Computed values

SrRuVO6 (space group P3) / HSE06 / calculated least direct gap 2.62 eV
ThCdAsN (space group R-3m) / HSE06 / calculated least direct gap 1.25 eV / calculated band gap with spin-orbit coupling 0.96 eV / calculated least direct gap with spin-orbit coupling 1.14 eV
Fr2RbF3 (space group Immm) / HSE06 / calculated least direct gap 6.49 eV / calculated band gap with spin-orbit coupling 6.27 eV / calculated least direct gap with spin-orbit coupling 6.36 eV
Sc2CF2 (space group R-3m) / HSE06 / calculated least direct gap 2.33 eV / calculated band gap with spin-orbit coupling 1.82 eV
NaPbPdO4 (space group C2/c) / HSE06 / calculated least direct gap 1.72 eV
Li4BiCuO6 (space group C2) / HSE06 / calculated least direct gap 2.97 eV / calculated band gap with spin-orbit coupling 2.91 eV
Li2CaPbCl6 (space group R3) / HSE06 / calculated least direct gap 5.15 eV / calculated band gap with spin-orbit coupling 4.53 eV / calculated least direct gap with spin-orbit coupling 4.53 eV
K2SnTeO6 (space group R3) / HSE06 / calculated least direct gap 4.51 eV / calculated band gap with spin-orbit coupling 4.39 eV / calculated least direct gap with spin-orbit coupling 4.51 eV
K2HgGeBr6 (space group R3) / HSE06 / calculated least direct gap 2.11 eV / calculated band gap with spin-orbit coupling 1.29 eV / calculated least direct gap with spin-orbit coupling 2.08 eV
TlAg2CuF8 (space group I-4) / HSE06 / calculated least direct gap 1.16 eV / calculated band gap with spin-orbit coupling 1.06 eV
LiUSn2S5 (space group Cmc21) / HSE06 / calculated least direct gap 0.89 eV
BaFe(PO4)(OH) (space group P212121) / HSE06 / calculated least direct gap 4.20 eV
CuSnBr3 (space group C2/m) / HSE06 / calculated least direct gap 2.71 eV / calculated band gap with spin-orbit coupling 2.52 eV / calculated least direct gap with spin-orbit coupling 2.65 eV
C13H14N4S (space group Pc) / HSE06 / calculated least direct gap 4.15 eV / calculated band gap with spin-orbit coupling 4.15 eV
KCu2H3 (space group Cmcm) / HSE06 / calculated least direct gap 3.00 eV / calculated band gap with spin-orbit coupling 2.65 eV
Cu2HfS3 (space group P21/m) / HSE06 / calculated least direct gap 1.50 eV / calculated band gap with spin-orbit coupling 1.40 eV / calculated least direct gap with spin-orbit coupling 1.50 eV